| Crystal | Symmetry | Functional | Result |
|---|---|---|---|
| CsKAgP | P21/m | r2SCAN+rVV10 | quadrupole coupling size (K) 1.41 MHz; highest NQR line (K) 0.775 MHz; field gradient Vzz (Ag) -23.4 ×10²¹ V/m²; field gradient's asymmetry (Ag) 0.15; field gradient Vzz (P) -2.63 ×10²¹ V/m²; field gradient's asymmetry (P) 0.55 |
| Ba2LaGaS5 | Cmc21 | r2SCAN+rVV10 | quadrupole coupling size (Ga) 25.8 MHz; highest NQR line (Ga) 12.9 MHz |